Ta3Pb3C4Ge2 (space group No. 156) by LDA → density of states within about 0.4 eV of the Fermi level 0.449 states/eV per atom
FeCo3S8 (space group R-3), +2% biaxial strain in the (0001) plane by PET-OMat-S (machine-learned potential) → energy relative to the unstrained cell 8.895 meV/atom, mean in-plane stress, positive in tension 4.984 GPa
GeSSe (space group Pc) by TPSS → hole mass (harmonic mean over directions) 0.551 m_e
FePO4 (space group P6422) by PET-OMat-S (machine-learned potential) (remark: not the ground state) → energy relative to the P3121 structure 12.24 meV/atom